{"compound": "FeMn₂NbSiZr", "space_group": "Cmc2₁", "method": "r²SCAN", "bulk modulus [GPa]": 150}
{"compound": "CsMo₆N₃₆Si₁₈Ta₃", "space_group": "P6̄m2", "method": "r²SCAN", "bulk modulus [GPa]": 74}
{"compound": "HfN₃Ti₂", "space_group": "C2/m", "method": "r²SCAN", "bulk modulus [GPa]": 279}
{"compound": "AgMoNaO₄", "space_group": "Imma", "method": "r²SCAN", "bulk modulus [GPa]": 68}
{"compound": "AlGa₂Pt₂", "space_group": "P3̄m1", "method": "r2SCAN+rVV10", "bulk modulus [GPa]": 167}
{"compound": "N₆TiW₃", "space_group": "P6₃/mcm", "method": "r²SCAN", "bulk modulus [GPa]": 239}
{"compound": "C₈Sc₃Ti₆", "space_group": "P3̄1m", "method": "r²SCAN", "bulk modulus [GPa]": 192}
{"compound": "Hf4GaC3", "space_group": "R-3m", "method": "r²SCAN", "bulk modulus [GPa]": 180}